First-principles data

gaseous RhF6, 10 Pa in 100 Pa of N2 by unimolecular rate theory on r2SCAN-D4//PBE0-D3(BJ) (remark: the same calculation in ωB97M-V missed its lab check on main-group rates; faster routes may be missing) => log10 of the upper limit to the total single-step unimolecular decomposition rate in s⁻¹ at 100 °C -19.0, log10 of the upper limit to the total single-step unimolecular decomposition rate in s⁻¹ at 200 °C -11.2, log10 of the upper limit to the total single-step unimolecular decomposition rate in s⁻¹ at 300 °C -6.3, log10 of the upper limit to the total single-step unimolecular decomposition rate in s⁻¹ at 400 °C -3.1, conservative (lower-bound) decomposition temperature, total one-step unimolecular rate of 0.01 s⁻¹ 445 °C
gaseous Sc(acac)3, 10 Pa in 100 Pa of N2, acac: acetylacetonate by unimolecular rate theory on ωB97M(2)//PBE0-D3(BJ) (remark: the same calculation in ωB97M-V missed its lab check on main-group rates) => log10 of the upper limit to the total single-step unimolecular decomposition rate in s⁻¹ at 100 °C -21.9, log10 of the upper limit to the total single-step unimolecular decomposition rate in s⁻¹ at 200 °C -13.0, log10 of the upper limit to the total single-step unimolecular decomposition rate in s⁻¹ at 300 °C -7.3, log10 of the upper limit to the total single-step unimolecular decomposition rate in s⁻¹ at 400 °C -3.2, conservative (lower-bound) decomposition temperature, total one-step unimolecular rate of 0.01 s⁻¹ 435 °C